DFT results

At the PBEsol on HSE06 geometries level, the Be(Si)–Sc(Si) complex in 4H-SiC (4H polytype, charge -2, spin 1/2, on the hexagonal site of Si and the quasi-cubic site of Si, about Cs symmetry) shows an integrated spin density summed over all Be sites of 0.01 electrons, an integrated spin density summed over all C sites of 0.82 electrons, an integrated spin density summed over all Sc sites of 0.10 electrons and an integrated spin density summed over all Si sites of 0.06 electrons.